DFT results

| Compound | Space group | Case | Theory | Result |
|---|---|---|---|---|
| orthorhombic LaGaO₃ | - | - | PBEsol | lowest optical phonon at the zone centre (negative if imaginary) 75.16 cm⁻¹; mean electronic relative permittivity 5.076; long-wavelength refractive index (mean over directions) 2.253 |
| HfRhBi | F-43m | on the lattice of HfRhSb | LDA | lowest optical phonon at the zone centre (negative if imaginary) 155.1 cm⁻¹; birefringence (extraordinary less ordinary index) 0.000 |